* gaseous NbF4(NEtMe), name: (ethylmethylamido)tetrafluoroniobium: binary-encounter-Bethe (BEB) theory on Hartree-Fock orbitals with an ωB97M-V threshold (remark: not checked against measurements) total electron-impact ionization cross section at 70 eV 15.2 Å², total electron-impact ionization cross section at 100 eV 15.9 Å², total electron-impact ionization cross section at 200 eV 13.9 Å², total electron-impact ionization cross section at 500 eV 8.84 Å², total electron-impact ionization cross section at 1000 eV 5.54 Å²